Crystal; Symmetry; System; Functional; Result
2H-MoSe2; P63/mmc; Mn on Mo's site; DD-RSH-CAM; "distance between Mn and its nearest neighbor Se in the -3 charge state 2.60 angstrom; manganese displacement from the lattice site in the -3 charge state 0.08 angstrom"
ordered Mg0.5Zn0.5Se; P-4m2; Mn on the Mg site, an ordered alloy; r²SCAN+rVV10; "distance between Mn and its nearest neighbor Se in the +1 charge state 2.48 angstrom; manganese displacement from the lattice site in the +1 charge state 0.02 angstrom; distance between Mn and its nearest neighbor Se in the 0 charge state 2.54 angstrom; manganese displacement from the lattice site in the 0 charge state 0.01 angstrom"